* RuCoNi2 (R-3m), (11-20) surface, 7.6 Å film: optB86b-vdW magnetization M 0.68 μB per atom
* orthorhombic MnYLaKO5 (Imm2, No. 44): DFT-HSE06 magnetization M 0.44 μB per atom
* tetragonal Fe2GdB2 (I4/mmm, No. 139): TM magnetization M 1.72 μB per atom
* tetragonal MnCaSb2(100) surface (P4/nmm, No. 129), 6.4 Å film: DFT-HSE06 (remark: not the ground state) magnetization M 0.84 μB per atom
* TaCr2MnO8, (010)-oriented film, about 10 Å thick (on the ordered crystal's own axes), with Se for the outermost O: DFT-PBEsol magnetization M 0.66 μB per atom
* Fe2NiB (Pnma), (010) surface, 9.8 Å film: DFT-r2SCAN magnetization M 1.32 μB per atom
* monoclinic Ti3KO6 (P2_1/m, No. 11): HSE12s magnetization M 0.10 μB per atom
* tetragonal Sn2Co(101) surface (I4/mcm, No. 140), 4.1 Å film: r²SCAN+rVV10 magnetization M 0.44 μB per atom